Task: estimate the rev-vdW-DF2 result for the reaction Rh(acac)(cod)* → Rh(cyclo[CCH2CH2CHCHCH2CH2CH])(acac)* + H* on Rh(211) (acac: acetylacetonate, cod: 1,5-cyclooctadiene).
Answer: d(C–H) at the transition state for the bond being cleaved 1.59 Å and Q_ads^TS (Bader, net) -0.48 e

Q: What does rev-vdW-DF2 give for the reaction CoCp(CO)2* → Co(cyclo[CCHCHCHCH])(CO)2* + H* on Co/Si-terminated CoSi(100) precovered with 5.1 I per nm² (1.56 nm² cell) (remark: the barrier may be too high, as the path starts above the reactants' lowest state)?
A: The d(C–H) at the transition state for the bond being cleaved is 1.51 Å, the imaginary frequency of the transition state (magnitude, rigid slab) is 617 1/cm, the Q_ads^TS (Bader, net) is -0.42 e and the change in forward activation energy on including zero-point energy is -0.17 eV.

Task: estimate the rev-vdW-DF2 result for the reaction IrCp(CO)2* → Ir(cyclo[CCHCHCHCH])(CO)2* + H* on Ir(111) precovered with 3.7 NH per nm² (1.61 nm² cell) (remark: the layer has a lower arrangement that the search missed; the layer rearranges into a higher form than its reference, and a lower one may exist; the search may have missed a lower arrangement of the layer).
Answer: d(C–H) at the transition state for the bond being cleaved 1.46 Å, imaginary frequency of the transition state (magnitude, rigid slab) 719 1/cm, Q_ads^TS (Bader, net) -0.35 e and change in forward activation energy on including zero-point energy -0.14 eV

Q: What does rev-vdW-DF2 give for the reaction Mo(N(CH3)2)4* → Mo(CH3NCH2)(N(CH3)2)3* + H* on Mo/Si-terminated tetragonal MoSi2(110)?
A: The d(C–H) at the transition state for the bond being cleaved is 1.60 Å, the imaginary frequency of the transition state (magnitude, rigid slab) is 947 1/cm, the Q_ads^TS (Bader, net) is -0.86 e and the change in forward activation energy on including zero-point energy is -0.16 eV.

Q: What does rev-vdW-DF2 give for cyclo[CH₂CH₂CH₂CH₂CH]* + * → cyclo[CH₂CH₂CH₂CHCH]* + H* on RuAl(110) (Al/Ru-terminated)?
A: The d(C–H) at the transition state for the bond being cleaved is 1.51 Å, the imaginary frequency of the transition state (magnitude, rigid slab) is 749 1/cm, the Q_ads^TS (Bader, net) is -0.34 e and the change in forward activation energy on including zero-point energy is -0.09 eV.

Q: What does rev-vdW-DF2 give for the reaction N(CH3)2* → CH3NCH2* + H* on Pt(111)?
A: The d(C–H) at the transition state for the bond being cleaved is 1.44 Å, the imaginary frequency of the transition state (magnitude, rigid slab) is 712 1/cm, the Q_ads^TS (Bader, net) is 0.10 e and the change in forward activation energy on including zero-point energy is -0.15 eV.

Q: What does rev-vdW-DF2 give for CH₃CH₂CH₂CH₃_ads → CH₃CH₂CH₂CH₂_ads + H_ads on aluminum-terminated Ni₂Al₃(101̄1)?
A: The d(C–H) at the transition state for the bond being cleaved is 1.48 Å, the imaginary frequency of the transition state (magnitude, rigid slab) is 1267 1/cm, the Q_ads^TS (Bader, net) is -0.75 e and the change in forward activation energy on including zero-point energy is -0.16 eV.

Task: estimate the rev-vdW-DF2 result for adsorbed HCHO → adsorbed HCO + adsorbed H on Ru(0001) bearing 3.1 Me-amd ligands per nm² (1.59 nm² cell, Me-amd: N,N'-dimethylacetamidinate).
Answer: d(C–H) at the transition state for the bond being cleaved 1.59 Å, imaginary frequency of the transition state (magnitude, rigid slab) 629 1/cm, Q_ads^TS (Bader, net) -0.70 e and change in forward activation energy on including zero-point energy -0.07 eV

Q: What does rev-vdW-DF2 give for Mo(N(CH₃)₂)4(ads) → Mo(CH₃NCH₂)(N(CH₃)₂)3(ads) + H(ads) on the Mo(321) surface precovered with 5.4 CH₃ per nm² (1.67 nm² cell) (remark: the layer rearranges into a higher form than its reference, and a lower one may exist; the search may have missed a lower arrangement of the layer)?
A: The d(C–H) at the transition state for the bond being cleaved is 1.51 Å, the imaginary frequency of the transition state (magnitude, rigid slab) is 738 1/cm, the Q_ads^TS (Bader, net) is -0.92 e and the change in forward activation energy on including zero-point energy is -0.20 eV.

Q: What does rev-vdW-DF2 give for the reaction Rh(CH2CHCH2)(CO)2* → Rh(CH2CHCH)(CO)2* + H* on Al/Rh-terminated RhAl(110) precovered with 5.9 CH3 per nm² (1.01 nm² cell) (remark: the barrier may be too high, as the path starts above the reactants' lowest state; the layer rearranges into a higher form than its reference, and a lower one may exist)?
A: The d(C–H) at the transition state for the bond being cleaved is 1.55 Å, the imaginary frequency of the transition state (magnitude, rigid slab) is 794 1/cm, the Q_ads^TS (Bader, net) is -0.79 e and the change in forward activation energy on including zero-point energy is -0.14 eV.

Q: What does rev-vdW-DF2 give for N(CH₃)₂* dissociation into CH₃NCH₂* and H* on Si-terminated Mo₃Si(110) with 11.8 preadsorbed O atoms per nm² (1.35 nm² cell) (remark: the layer has a lower arrangement that the search missed; the surface itself rearranges)?
A: The d(C–H) at the transition state for the bond being cleaved is 1.79 Å, the imaginary frequency of the transition state (magnitude, rigid slab) is 179 1/cm, the Q_ads^TS (Bader, net) is -0.63 e and the change in forward activation energy on including zero-point energy is -0.14 eV.

Task: estimate the rev-vdW-DF2 result for the decomposition of CH₃CH(CH₃)NCCH₂* into CH₃C(CH₃)NCCH₂* and H* over Ni/Si-terminated NiSi(010) (lattice constants ordered b < a < c).
Answer: d(C–H) at the transition state for the bond being cleaved 1.60 Å, imaginary frequency of the transition state (magnitude, rigid slab) 618 1/cm, Q_ads^TS (Bader, net) -1.56 e and change in forward activation energy on including zero-point energy -0.16 eV